SG4 gives rhombohedral TiVC (R-3m) an average volume per atom of 11.7 Å^3/atom. r2SCAN predicts that tetragonal TiIrAl5 (P4/mmm) has an E_f of -0.61 eV atom⁻¹. HSEsol gives C54 titanium disilicide (Fddd) (+2.4% [100] uniaxial strain) an electronic density of states near the Fermi level (within about 0.2 eV) of 0.265 states/eV per atom, a ΔE vs. the undeformed cell of 7.471 meV atom⁻¹ and an applied uniaxial stress (σ > 0 for tension) of 7.319 GPa. PET-OMat-S (machine-learned potential) gives hexagonal Sc3AgGa5 (P-62m) an average volume per atom of 18.3 Å^3/atom.